DFT results

According to SOGGA11, tetragonal CrP (I41md) (on the lattice of VP) has a net magnetic moment of 0.26 μB per atom.
At the HSE12 level, monoclinic Sn4Cu2Ag (C2/m) (on the lattice of NiCu2Sn4) shows a calculated band gap of 0.00 eV.
At the evGW0@r2SCAN level, tetragonal LiBGeS4 (I-4) (I-4 order with 78% unlike pairs) shows a calculated band gap of 3.22 eV.
At the HISS level, tetragonal Fe3B (I-42m) (-1.2% biaxial strain in the (100) plane) shows a calculated band gap of 0.00 eV.
According to PBEsol+D3(BJ), rhombohedral BiInNa2I6 (R3) (+1% biaxial strain in the (0001) plane, other dimensions held) has a calculated smallest direct gap of 1.740 eV.
According to HSE06 hybrid DFT, monoclinic Zn2Mg2S2TeSe (Pm) has a volume of 24.4 Å³ per atom.
According to MACE-MPA-0 (machine-learned potential), hexagonal GaAgSc (P-6m2) has a shear modulus (Hill average) of 41.78 GPa, a Young's modulus (Hill average) of 106.5 GPa, an elastic constant C11 of 169.4 GPa, an elastic constant C12 of 71.33 GPa, an elastic constant C13 of 37.26 GPa and an elastic constant C33 of 108.5 GPa.
According to PET-OMat-S (machine-learned potential), rhombohedral CsLaSeTe (R3m) has an elastic constant C44 of 15.10 GPa, a Poisson's ratio (Hill average) of 0.266, a longitudinal speed of sound in a polycrystal of 3.073 km/s, a transverse speed of sound in a polycrystal of 1.736 km/s and an elastic Debye temperature of 167.7 K.
According to DFT (PBEsol), rhombohedral IrY6O12 (R-3) (remark: doubtful: two programs disagree under PBEsol) has a calculated band gap of 0.43 eV.
According to WC, monoclinic NbBiCa2O6 (C2/m) has a calculated band gap of 1.89 eV.
At the HSE06 hybrid DFT level, rhombohedral CdLaPS (R-3m) (on the lattice of LaZnPS) shows a calculated band gap of 1.80 eV.
According to DFT (PBEsol), Ga3Al3N5P (Pmm2) has a volume of 12.2 Å³ per atom.